Calculated properties

Crystal & Symmetry & System & Functional & Remark & Result \\
\hline
C22H24O16Pr2 & P-1 & - & r²SCAN+rVV10 & - & E$_{f}$ -0.83 eV/atom \\
layered perovskite Ca$_{3}$Ti$_{2}$O$_{7}$ & - & fluorine substituting for oxygen, Wyckoff site 8b, x = 0.2, y = 0.19, z = 0.52, growth conditions minimizing the defect formation energy & r²SCAN with HSE06 band edges & - & formation energy for E$_{F}$ in the middle of the band gap -1.77 eV \\
Cu$_{2}$Al$_{2}$SeS$_{3}$ & C2, no. 5 & selenium-on-sulfur antisite defect, 4c site at fractional coordinates (0.25, 0.27, 0.74), growth optimized for forming this defect & r²SCAN with HSE06 band edges & - & formation energy for E$_{F}$ in the middle of the band gap 0.02 eV \\
Mg$_{3}$ZnO$_{4}$ (010) & Cm, no. 8 & Mg$_{3}$ZnO$_{4}$ termination above Mg$_{3}$ZnO$_{4}$, from the bulk band edges & r2SCAN & - & electron affinity χ 2.65 eV \\
NdPtSn (0001) & P$\bar{6}$2m, no. 189 & Pt$_{2}$Sn$_{3}$ termination above Nd$_{3}$Pt & r2SCAN & - & electron work function 4.73 eV \\
TaNiP (210) & Pnma, no. 62 & P termination above Ta & r2SCAN & - & electron work function 4.43 eV \\
SrSnSi$_{3}$O$_{9}$ & P$\bar{6}$c2, no. 188 & silicon vacancy, at the chemical potential limit most favorable to the defect & r²SCAN with HSE06 band edges & - & formation energy (charge +2, Fermi level at VBM) 3.54 eV; formation energy (charge +1, Fermi level at VBM) 4.82 eV; formation energy (charge 0, Fermi level at VBM) 6.44 eV; formation energy (charge -1, Fermi level at VBM) 9.11 eV; formation energy (charge -2, Fermi level at VBM) 12.23 eV; formation energy (charge -3, Fermi level at VBM) 16.58 eV \\
Si & - & tin–gold defect pair ($\mathrm{Sn_{Si}}$–$\mathrm{Au_{Si}}$) & HSE06 & shallow levels aren't counted & highest stable charge state q$_{max}$ 1 e; most negative stable charge state -1 e \\
MnFeSi$_{2}$O$_{6}$ (010) & C2/c, no. 15 & a half layer of Fe termination above 2 O & r²SCAN+U & - & local magnetic moment of the topmost Fe atoms 3.18 μ_B; local magnetic moment of the topmost Mn atoms 4.00 μ_B \\
B82-Zr$_{2}$Al & - & neutral aluminum vacancy, Al-rich & r2SCAN & - & formation energy 3.20 eV \\
KNa2O(OH) & I4mm & N on O's site, site 2a at 0 0 0.36 & r²SCAN with HSE06 band edges & - & (0/-1) CTL above the VBM 1.80 eV; (0/-1) CTL below the CBM 2.05 eV \\
beta-Ga$_{2}$O$_{3}$ & - & carbon–carbon defect pair ($\mathrm{C_{O}}$–$\mathrm{C_{O}}$) & HSE06 & shallow levels aren't counted & most negative stable charge state -2 e \\
Y$_{3}$BiO$_{3}$ & C2/m, no. 12 & interstitial yttrium, at the chemical potential limit most favorable to the defect & r²SCAN with HSE06 band edges & - & formation energy (charge +3, Fermi level at VBM) 5.65 eV; formation energy (charge +2, Fermi level at VBM) 5.32 eV; formation energy (charge +1, Fermi level at VBM) 5.11 eV; formation energy (charge 0, Fermi level at VBM) 4.79 eV; formation energy (charge -1, Fermi level at VBM) 4.89 eV; formation energy (charge -2, Fermi level at VBM) 5.03 eV \\
Mo$_{0.625}$W$_{0.375}$O$_{3}$ & P2$_{1}$/c, no. 14 & random-alloy phase & r2SCAN & - & V/N 13.4 Å3/atom \\
CrB2 & P63/mmc & (10-12) surface, ending in Cr over B & r2SCAN & - & displacement of surface chromium atoms away from the middle of the slab -0.23 angstrom \\
Mg$_{15}$Si (0001) & P$\bar{6}$m2, no. 187 & 3 Mg termination above Mg & r2SCAN & - & electron work function 3.85 eV \\